Calculated properties

r²SCAN on HSE06 geometries predicts that the point defect Au_Ga in alpha-gallium nitride (charge 0, spin 1, about Cs symmetry, nucleus: Ga with 4 N at 1.93 to 1.95 Å, 3.34 Å from the atom with the most spin) (remark: the ground state is unsure) has a ⁶⁹Ga quadrupole coupling constant of 6.40 MHz and a Voronoi spin population of the atom of 0.001 electrons.